one N atom replacing one O atom in amorphous In-Ga-Zn oxide (In:Ga:Zn atomic ratio 5:1:6), oxygen site, original nearest neighbors: Ga 1.83 Å, Zn 1.90 Å, In 2.20 Å by HISS (remark: a learned potential made the glass; not checked against measurements, and a related check on crystals missed; one site in one model) -> O-vacancy filling reaction energy vs. ½N₂ (q_empty = 0, q_filled = -1, E_F at CBM, favorable below zero) 1.04 eV, O-vacancy filling reaction energy vs. ½N₂ (q_empty = +2, q_filled = -1, E_F at CBM, favorable below zero) 1.65 eV